DFT results

[HSE06] Rb3BAs2 (space group C2/c), (110)-oriented surface, film thickness 19.5 Å: calculated band gap = 1.71 eV
[PBEsol] Rb2PdAgF6 (space group I4/mmm): density of states within about 0.4 eV of the Fermi level = 0.295 states/eV per atom
[PBEsol] ZrTiO4 (space group P-421m), (100) surface, 9.4 Å film: mean distance to the nearest neighbour = 1.889 Å, distance between the film's outermost nuclei = 9.119 Å, shortest distance between two atoms = 1.810 Å
[optPBE-vdW] RuPd3Si4 (space group Pm): volume = 14.8 Å³/atom